First-principles data

Ba8Rh2AsP [P-1]
functional: optPBE-vdW
remark: doubtful: it includes the strain energy of another functional's geometry
ΔE_mix vs. C2/m Ba4RhP and C2/m Ba4RhAs: 0.553 meV/atom